Simulation summary

crystal, case, method, remark, zinc-67 quadrupolar coupling C_Q [MHz], asymmetry parameter η of the electric field gradient tensor
amorphous InGaZnO4 of low density (5.24 g/cm³), "Zn atom (bonded to 4 O; 3.75 Å from the defect) at an O vacancy (charge 0; the missing O was bonded to 1 Ga and 2 Zn; nearest metals Ga at 1.6 Å, Zn at 1.7 Å, Zn at 2.1 Å, Zn at 2.9 Å and Ga at 3.0 Å)", DFT-r2SCAN, "such values missed their lab check; a learned potential made the glass; includes a lasting rearrangement of the glass; the sign means little, as η is near 1", -13.8, 0.97